First-principles data

| Formula | Symmetry | System | Theory | Remark | Result |
|---|---|---|---|---|---|
| AsGa | - | interstitial Ca diffusion, path: the lowest for long-range travel, charge +2 | r2SCAN | this method missed its lab check | activation energy for migration under hydrostatic strain, volume change -1.5% 1.539 eV; activation energy for migration under hydrostatic strain, volume change +1.5% 1.441 eV; minimum hopping barrier among orientations at ε_biaxial = -2% in the (001) plane 1.553 eV; minimum hopping barrier among orientations at ε_biaxial = +2% in the (001) plane 1.405 eV; Em under [110] uniaxial stress at -1% strain (most favourable orientation) 1.459 eV; Em under [110] uniaxial stress at +1% strain (most favourable orientation) 1.424 eV |
| zircon-type O4SiZr | - | interstitial Mo diffusion, path: the lowest for long-range travel along one line, charge +2 | r2SCAN | the supercell may bias an open shell's anisotropy; not checked against measurements | activation energy for migration under hydrostatic strain, volume change -1.5% 1.143 eV; activation energy for migration under hydrostatic strain, volume change +1.5% 1.021 eV; migration barrier Em (ε_biaxial = -2%, (001) plane) 1.345 eV; migration barrier Em (ε_biaxial = +2%, (001) plane) 0.804 eV; Em under [100] uniaxial stress at -1% strain (most favourable orientation) 1.198 eV; Em under [100] uniaxial stress at +1% strain (most favourable orientation) 1.065 eV |
| alpha-quartz GeO2 | - | interstitial Pd diffusion, path: the lowest for long-range travel along one line, charge +2 | r2SCAN | a rival form or path lies close; not checked against measurements | activation energy for migration under hydrostatic strain, volume change -1.5% 0.927 eV; activation energy for migration under hydrostatic strain, volume change +1.5% 0.864 eV; migration barrier Em (ε_biaxial = -2%, (001) plane) 0.925 eV; migration barrier Em (ε_biaxial = +2%, (001) plane) 0.885 eV; Em under [100] uniaxial stress at -1% strain (most favourable orientation) 0.932 eV; Em under [100] uniaxial stress at +1% strain (most favourable orientation) 0.904 eV |
| Ag | - | Ag-vacancy-assisted migration of Ag-site Nb, path: the lowest for long-range travel | PBEsol | a rival form or path lies close; this method missed its lab check | activation energy for migration under hydrostatic strain, volume change -1.5% 1.118 eV; activation energy for migration under hydrostatic strain, volume change +1.5% 1.079 eV; minimum hopping barrier among orientations at ε_biaxial = -2% in the (111) plane 1.113 eV; minimum hopping barrier among orientations at ε_biaxial = +2% in the (111) plane 1.035 eV; Em under [100] uniaxial stress at -1% strain (most favourable orientation) 1.066 eV; Em under [100] uniaxial stress at +1% strain (most favourable orientation) 1.028 eV |
| cubic O3Y2 | #206 | interstitial La diffusion, path: the lowest for long-range travel, charge +3 | r2SCAN | not checked against measurements | activation energy for migration under hydrostatic strain, volume change -1.5% 2.067 eV; activation energy for migration under hydrostatic strain, volume change +1.5% 1.870 eV; minimum hopping barrier among orientations at ε_biaxial = -2% in the (001) plane 1.977 eV; minimum hopping barrier among orientations at ε_biaxial = +2% in the (001) plane 1.632 eV; Em under [110] uniaxial stress at -1% strain (most favourable orientation) 1.938 eV; Em under [110] uniaxial stress at +1% strain (most favourable orientation) 1.875 eV |
| Si2N2O | Cmc21 | Ni migration by the interstitial mechanism, path: the lowest for long-range travel along one line, charge +1 | r2SCAN | a rival form or path lies close; the supercell may bias an open shell's anisotropy; a doubtful electronic state; not checked against measurements | activation energy for migration under hydrostatic strain, volume change -1.5% 0.250 eV; activation energy for migration under hydrostatic strain, volume change +1.5% 0.137 eV; migration barrier Em (ε_biaxial = +2%, (001) plane) 0.100 eV; diffusion barrier under uniaxial [100] loading, strain -1% 0.182 eV; diffusion barrier under uniaxial [100] loading, strain +1% 0.196 eV |
| C | Fd-3m | Te migration by the vacancy mechanism, path: the lowest for long-range travel, on C's site, paired with a vacancy of C, charge 0 | r2SCAN | depends on the cell's size; a rival form or path lies close; this method missed its lab check | activation energy for migration under hydrostatic strain, volume change -1.5% 10.852 eV; activation energy for migration under hydrostatic strain, volume change +1.5% 10.563 eV; minimum hopping barrier among orientations at ε_biaxial = -2% in the (001) plane 10.547 eV; minimum hopping barrier among orientations at ε_biaxial = +2% in the (001) plane 9.759 eV; Em under [110] uniaxial stress at -1% strain (most favourable orientation) 10.499 eV; Em under [110] uniaxial stress at +1% strain (most favourable orientation) 10.519 eV |
| MgO | - | Mg-vacancy-assisted migration of Mg-site Cd, path: the lowest for long-range travel, charge -2 | r2SCAN | not checked against measurements | activation energy for migration under hydrostatic strain, volume change -1.5% 2.174 eV; activation energy for migration under hydrostatic strain, volume change +1.5% 2.006 eV; minimum hopping barrier among orientations at ε_biaxial = -2% in the (001) plane 2.180 eV; minimum hopping barrier among orientations at ε_biaxial = +2% in the (001) plane 1.853 eV; Em under [110] uniaxial stress at -1% strain (most favourable orientation) 2.080 eV; Em under [110] uniaxial stress at +1% strain (most favourable orientation) 1.959 eV |
| anatase O2Ti | #141 | interstitial Zn diffusion, path: the lowest for long-range travel, charge +2 | r2SCAN | not checked against measurements | activation energy for migration under hydrostatic strain, volume change -1.5% 0.685 eV; activation energy for migration under hydrostatic strain, volume change +1.5% 0.608 eV; migration barrier Em (ε_biaxial = -2%, (001) plane) 0.518 eV; migration barrier Em (ε_biaxial = +2%, (001) plane) 0.759 eV; Em under [100] uniaxial stress at -1% strain (most favourable orientation) 0.581 eV; Em under [100] uniaxial stress at +1% strain (most favourable orientation) 0.634 eV |